Simulation summary

* Ge₃Si [Cm]: GFN1-xTB (tight binding) bulk modulus K 73 GPa
* gallium orthovanadate [Cmmm]: MACE-MPA-0+D3(BJ) (machine-learned potential) (remark: without LO-TO splitting) highest Γ-point phonon frequency 757 1/cm